Simulation summary

Q: What does r2SCAN give for a free-standing 0.47 nm diameter [111] nanowire of molybdenum (Mo) (Im-3m) (3 atoms per unit cell) (remark: the relaxation wasn't fully converged; magnetic here, unlike the bulk, perhaps spuriously; its moments are unsure; functionals differ widely on its moments; another spin state competes)?
A: The largest local magnetic moment on any atom is 0.57 Bohr magnetons, the lowest signed atom-resolved magnetic moment (positive along the largest moment) is 0.14 Bohr magnetons and the summed site magnetic moments Σm_i per 3-atom cell is 0.87 Bohr magnetons.

Task: estimate the RPBE on rescaled r²SCAN geometries result for a free-standing 0.55 nm diameter [100] nanowire of trimolybdenum silicide (Mo₃Si) (Pm-3n) (Mo₆Si₂ per period, 8 atoms in total).
Answer: largest local magnetic moment on any atom 0.63 Bohr magnetons, lowest signed atom-resolved magnetic moment (positive along the largest moment) -0.08 Bohr magnetons and summed site magnetic moments Σm_i per 8-atom cell 1.34 Bohr magnetons

Q: What does PBEsol on rescaled r²SCAN geometries give for a free-standing 0.68 nm thick (110) film of iridium (Ir) (Fm-3m) (5 monolayers) (remark: functionals differ widely on its moments)?
A: The largest local magnetic moment on any atom is 0.00 Bohr magnetons.

Q: What does PBEsol on rescaled r²SCAN geometries give for a free-standing 1 nm diameter [0001] nanowire of Os (P63/mmc) (24 atoms per repeat) (remark: functionals differ widely on its moments)?
A: The largest local magnetic moment on any atom is 0.00 Bohr magnetons.

Task: estimate the PBEsol on rescaled r²SCAN geometries result for a free-standing 0.73 nm thick (111) film of W (Im-3m) (8 atomic layers) (remark: functionals differ widely on its moments).
Answer: largest local magnetic moment on any atom 0.00 Bohr magnetons

Task: estimate the r²SCAN on rescaled PBEsol geometries result for a free-standing 1.27 nm diameter [100] nanowire of cobalt aluminide (CoAl) (Pm-3m) (Al₁₆Co₁₆ per period, 32 atoms in total) (remark: another spin state competes).
Answer: largest local magnetic moment on any atom 1.74 Bohr magnetons, lowest signed atom-resolved magnetic moment (positive along the largest moment) -0.85 Bohr magnetons and summed site magnetic moments Σm_i per 32-atom cell 5.08 Bohr magnetons

Task: estimate the r2SCAN result for a free-standing 0.43 nm diameter [111] nanowire of Rh (Fm-3m) (7 atoms per repeat) (remark: magnetic here, unlike the bulk, perhaps spuriously; functionals differ widely on its moments).
Answer: largest local magnetic moment on any atom 1.57 Bohr magnetons, lowest signed atom-resolved magnetic moment (positive along the largest moment) 1.04 Bohr magnetons and summed site magnetic moments Σm_i per 7-atom cell 10.46 Bohr magnetons

Q: What does r2SCAN give for a free-standing 0.56 nm diameter [100] nanowire of nickel monoaluminide (NiAl) (Pm-3m) (Al₃Ni₃ per period, 6 atoms in total) (remark: magnetic here, unlike the bulk, perhaps spuriously; functionals differ widely on its moments; its moments gain little, and may vanish with more k-points)?
A: The largest local magnetic moment on any atom is 0.40 Bohr magnetons, the lowest signed atom-resolved magnetic moment (positive along the largest moment) is 0.00 Bohr magnetons and the summed site magnetic moments Σm_i per 6-atom cell is 0.90 Bohr magnetons.

Task: estimate the PBEsol on rescaled r²SCAN geometries result for a free-standing 1.13 nm thick (11-20) film of molybdenum phosphide (MoP) (P-6m2) (7 monolayers) (remark: functionals differ widely on its moments).
Answer: largest local magnetic moment on any atom 0.00 Bohr magnetons

Q: What does RPBE on rescaled r²SCAN geometries give for a free-standing 1.05 nm thick (110) film of ruthenium aluminide (RuAl) (Pm-3m) (5 monolayers) (remark: functionals differ widely on its moments)?
A: The largest local magnetic moment on any atom is 0.00 Bohr magnetons.

Q: What does r2SCAN give for a free-standing 1.83 nm thick (111) film of titanium mononitride (TiN) (Fm-3m) (15 atomic layers, symmetric Ti termination) (remark: magnetic here, unlike the bulk, perhaps spuriously)?
A: The largest local magnetic moment on any atom is 0.49 Bohr magnetons, the lowest signed atom-resolved magnetic moment (positive along the largest moment) is -0.12 Bohr magnetons and the summed site magnetic moments Σm_i per 15-atom cell is 0.78 Bohr magnetons.

Task: estimate the PBEsol on rescaled r²SCAN geometries result for a free-standing 1.24 nm diameter [111] nanowire of tantalum metal (Ta) (Im-3m) (19 atoms per unit cell) (remark: functionals differ widely on its moments).
Answer: largest local magnetic moment on any atom 0.00 Bohr magnetons

Task: estimate the RPBE on rescaled r²SCAN geometries result for a free-standing 0.49 nm thick (110) film of ZrN (Fm-3m) (3 atomic layers).
Answer: largest local magnetic moment on any atom 0.20 Bohr magnetons, lowest signed atom-resolved magnetic moment (positive along the largest moment) -0.02 Bohr magnetons and summed site magnetic moments Σm_i per 6-atom cell 0.35 Bohr magnetons

Task: estimate the PBEsol result for a free-standing 0.73 nm diameter [100] nanowire of cobalt (Co) (Fm-3m) (14 atoms per unit cell).
Answer: largest local magnetic moment on any atom 1.94 Bohr magnetons, lowest signed atom-resolved magnetic moment (positive along the largest moment) 1.59 Bohr magnetons and summed site magnetic moments Σm_i per 14-atom cell 24.64 Bohr magnetons

Task: estimate the RPBE on rescaled r²SCAN geometries result for a free-standing 1.02 nm diameter [100] nanowire of niobium arsenide (NbAs) (I4₁md) (Nb₈As₈ per period, 16 atoms in total) (remark: partly reconstructed from the ideal cut).
Answer: largest local magnetic moment on any atom 0.97 Bohr magnetons, lowest signed atom-resolved magnetic moment (positive along the largest moment) -0.06 Bohr magnetons and summed site magnetic moments Σm_i per 16-atom cell 1.79 Bohr magnetons

Task: estimate the RPBE on rescaled r²SCAN geometries result for a free-standing 0.42 nm diameter [100] nanowire of cobalt disilicide (CoSi₂) (Fm-3m) (Co₂Si₄ per period, 6 atoms in total).
Answer: largest local magnetic moment on any atom 0.77 Bohr magnetons, lowest signed atom-resolved magnetic moment (positive along the largest moment) 0.02 Bohr magnetons and summed site magnetic moments Σm_i per 6-atom cell 1.62 Bohr magnetons

Task: estimate the RPBE on rescaled r²SCAN geometries result for a free-standing 3.14 nm thick (100) film of IrAl (Pm-3m) (21 atomic layers, symmetric Al termination).
Answer: largest local magnetic moment on any atom 0.16 Bohr magnetons, lowest signed atom-resolved magnetic moment (positive along the largest moment) 0.00 Bohr magnetons and summed site magnetic moments Σm_i per 21-atom cell 0.66 Bohr magnetons

Task: estimate the r2SCAN result for a free-standing 0.44 nm diameter [010] nanowire of titanium disilicide (TiSi₂) (Fddd) (axes chosen so that a < b < c, 9-atom Ti₃Si₆ repeat unit) (remark: partly reconstructed from the ideal cut; magnetic here, unlike the bulk, perhaps spuriously).
Answer: largest local magnetic moment on any atom 0.57 Bohr magnetons, lowest signed atom-resolved magnetic moment (positive along the largest moment) -0.56 Bohr magnetons and summed site magnetic moments Σm_i per 9-atom cell 0.01 Bohr magnetons

Task: estimate the RPBE on rescaled r²SCAN geometries result for a free-standing 1.94 nm thick (100) film of rhodium aluminide (RhAl) (Pm-3m) (13 atomic layers, symmetric Al termination).
Answer: largest local magnetic moment on any atom 0.21 Bohr magnetons, lowest signed atom-resolved magnetic moment (positive along the largest moment) 0.00 Bohr magnetons and summed site magnetic moments Σm_i per 13-atom cell 0.70 Bohr magnetons

Q: What does r2SCAN give for a free-standing 1.2 nm diameter [100] nanowire of TaP (I41md) (24 atoms per repeat, as Ta12P12) (remark: magnetic here, unlike the bulk, perhaps spuriously; functionals differ widely on its moments; not relaxed again in its lowest spin state; another spin state competes)?
A: The largest local magnetic moment on any atom is 0.63 Bohr magnetons, the lowest signed atom-resolved magnetic moment (positive along the largest moment) is -0.38 Bohr magnetons and the summed site magnetic moments Σm_i per 24-atom cell is 0.40 Bohr magnetons.

Task: estimate the r2SCAN result for cleavage through a sheet of Mn on Al sites in the (111) plane of aluminum (Al) (Fm-3m) (Γ_Mn = 3.63 nm⁻² (1 per 4 primitive 2D cells), cell charge q = 0, cleaved between atomic planes spaced by 2.30 Å).
Answer: max. atomic magnetic moment (rigid opening displacement δ = 0.25 Å) 3.47 Bohr magnetons, max. atomic magnetic moment (rigid opening displacement δ = 0.45 Å) 3.53 Bohr magnetons, max. atomic magnetic moment (rigid opening displacement δ = 0.51 Å) 3.55 Bohr magnetons, max. atomic magnetic moment (rigid opening displacement δ = 0.65 Å) 3.57 Bohr magnetons, max. atomic magnetic moment (rigid opening displacement δ = 0.9 Å) 3.60 Bohr magnetons and max. atomic magnetic moment (rigid opening displacement δ = 1.4 Å) 3.62 Bohr magnetons

Task: estimate the r2SCAN result for a free-standing 1.28 nm diameter [001] nanowire of MoSi2 (I4/mmm) (75 atoms per repeat, as Mo25Si50) (remark: magnetic here, unlike the bulk, perhaps spuriously; functionals differ widely on its moments; its moments gain little, and may vanish with more k-points).
Answer: largest local magnetic moment on any atom 0.20 Bohr magnetons, lowest signed atom-resolved magnetic moment (positive along the largest moment) -0.01 Bohr magnetons and summed site magnetic moments Σm_i per 75-atom cell 1.01 Bohr magnetons

Q: What does RPBE on rescaled r²SCAN geometries give for a free-standing 0.61 nm diameter [110] nanowire of titanium trialuminide (Al₃Ti) (I4/mmm) (D022 structure, 10 atoms per repeat, as Al7Ti3)?
A: The largest local magnetic moment on any atom is 1.09 Bohr magnetons, the lowest signed atom-resolved magnetic moment (positive along the largest moment) is -0.01 Bohr magnetons and the summed site magnetic moments Σm_i per 10-atom cell is 2.63 Bohr magnetons.

Task: estimate the RPBE on rescaled r²SCAN geometries result for a free-standing 1.75 nm thick (11-20) film of WC (P-6m2) (12 atomic layers) (remark: functionals differ widely on its moments; another spin state competes).
Answer: largest local magnetic moment on any atom 0.00 Bohr magnetons

Task: estimate the RPBE on rescaled r²SCAN geometries result for a free-standing 0.19 nm thick (100) film of Mo₃Al (Pm-3n) (1 atomic layer, both faces Al/Mo-terminated) (remark: functionals differ widely on its moments).
Answer: largest local magnetic moment on any atom 1.26 Bohr magnetons, lowest signed atom-resolved magnetic moment (positive along the largest moment) -1.26 Bohr magnetons and summed site magnetic moments Σm_i per 3-atom cell 0.00 Bohr magnetons

Q: What does r2SCAN give for cleavage through a sheet of S on Si sites in the (111) plane of Si (Fd-3m) (1.95 S per nm² or 1 per 4 primitive cells of the plane, neutral cell, cut between atomic planes 2.36 Å apart)?
A: The max. atomic magnetic moment (rigid opening displacement δ = 1.4 Å) is 0.20 Bohr magnetons, the max. atomic magnetic moment (rigid opening displacement δ = 2.2 Å) is 0.26 Bohr magnetons and the max. atomic magnetic moment (rigid cleavage, fully separated) is 0.26 Bohr magnetons.

Task: estimate the PBEsol on rescaled r²SCAN geometries result for a free-standing 1.07 nm diameter [0001] nanowire of tantalum mononitride (TaN) (P-6m2) (Ta₁₂N₁₂ per period, 24 atoms in total) (remark: functionals differ widely on its moments).
Answer: largest local magnetic moment on any atom 0.00 Bohr magnetons

Q: What does r2SCAN give for a free-standing 0.93 nm diameter [110] nanowire of niobium phosphide (NbP) (I4₁md) (Nb₁₀P₁₀ per period, 20 atoms in total) (remark: partly reconstructed from the ideal cut; magnetic here, unlike the bulk, perhaps spuriously; functionals differ widely on its moments; another spin state competes)?
A: The largest local magnetic moment on any atom is 0.10 Bohr magnetons, the lowest signed atom-resolved magnetic moment (positive along the largest moment) is 0.00 Bohr magnetons and the summed site magnetic moments Σm_i per 20-atom cell is 0.60 Bohr magnetons.

Q: What does PBEsol on rescaled r²SCAN geometries give for a free-standing 0.35 nm thick (10-10) film of VSi2 (P6222) (5 atomic layers, both faces Si-terminated and cut 0.64 Å above the next Si layer) (remark: functionals differ widely on its moments)?
A: The largest local magnetic moment on any atom is 0.00 Bohr magnetons.

Q: What does r2SCAN give for a free-standing 0.68 nm thick (110) film of tungsten disilicide (WSi₂) (I4/mmm) (3 atomic layers thick, top surface covered by an ordered fluorine overlayer at 5.6 atoms nm⁻²) (remark: magnetic here, unlike the bulk, perhaps spuriously)?
A: The largest local magnetic moment on any atom is 0.36 Bohr magnetons, the lowest signed atom-resolved magnetic moment (positive along the largest moment) is 0.00 Bohr magnetons and the summed site magnetic moments Σm_i per 10-atom cell is 0.58 Bohr magnetons.

Task: estimate the r2SCAN result for a free-standing 1.24 nm diameter [111] nanowire of Nb (Im-3m) (19 atoms per repeat) (remark: magnetic here, unlike the bulk, perhaps spuriously; functionals differ widely on its moments).
Answer: largest local magnetic moment on any atom 0.32 Bohr magnetons, lowest signed atom-resolved magnetic moment (positive along the largest moment) -0.13 Bohr magnetons and summed site magnetic moments Σm_i per 19-atom cell 1.73 Bohr magnetons